Computed values

formula & symmetry & system & theory & remark & result \\
\hline
InGaZnO4 & P2/m & Mg on Zn's site next to a vacancy of O, with its cations ordered, on the O site with 3 In + 1 Zn neighbours at a mean 2.12 Å, net spin 1 μB at charge +1 and 0 μB at charge 0, in a metastable form at charge 0 & r²SCAN & one charge is never the lowest (negative U); the pair isn't bound at some charges; such values missed their lab check & relaxation energy (charge +1, from the geometry of charge 0) 0.84 eV; Huang Rhys factor (charge +1, from the geometry of charge 0) 36; effective phonon energy (charge +1, along the +1/0 configuration coordinate) 18 meV; relaxation energy (charge 0, from the geometry of charge +1) 0.66 eV; Huang Rhys factor (charge 0, from the geometry of charge +1) 25; effective phonon energy (charge 0, along the +1/0 configuration coordinate) 19 meV \\
monoclinic hafnium(IV) oxide & - & fluorine–hydrogen defect pair (F$_{\mathrm{i}}$–H$_{\mathrm{i}}$), net spin 1 μB at charge +1 and 0 μB at charge 0 & DD-r2SCAN & from an extrapolated curve; such values missed their lab check & relaxation energy (charge +1, from the geometry of charge 0) 1.52 eV; Huang Rhys factor (charge +1, from the geometry of charge 0) 47 \\